Computed values

According to r2SCAN with HSE06 band edges + a polaron self-interaction correction, Na on Sc's site in cubic Sc2O3 (Ia-3) (on the 8a site with 6 O neighbours at a mean 2.12 Å, in the growth that favours it most, with chemical potentials relative to the elements of -2.26 eV for Na and -8.01 eV for Sc) (remark: not checked against measurements) has a formation energy in the -1 charge state with the Fermi level at the valence band maximum of 4.73 eV.
According to r2SCAN with HSE06 band edges + a hydrogenic model with r2SCAN's band mass, Te_{P} in cubic AlP (dopant-favourable growth limit, (Δμ_Te, Δμ_P) = (-0.95, -1.49) eV with respect to the elements) (remark: not checked against measurements) has a formation energy in the 0 charge state with the Fermi level at the valence band maximum of 1.15 eV.
At the r2SCAN+rVV10 with HSE06 band edges level, Bi on Se's site in GeAsSe (Pnna) (in the growth that favours it most, with chemical potentials relative to the elements of -0.35 eV for Bi and -0.5 eV for Se) (remark: not converged with the cell's size; the defect may not keep this charge in a larger cell; not checked against measurements) shows a formation energy in the +2 charge state with the Fermi level at the valence band maximum of 0.95 eV.
At the r2SCAN+rVV10 with HSE06 band edges level, S_{Sb} in GaAlSb2 (gallium aluminum antimonide) (P-4m2, No. 115) (alloy with ordered site occupancies, growth conditions best suited to forming the defect, μ_S − μ_S(elemental) = -2.06 eV, μ_Sb − μ_Sb(elemental) = -0.41 eV) (remark: not checked against measurements) shows a formation energy in the +1 charge state with the Fermi level at the valence band maximum of 0.65 eV, a formation energy in the -1 charge state with the Fermi level at the valence band maximum of 2.94 eV and an energy of defect formation with the Fermi level at the gap centre of 1.19 eV.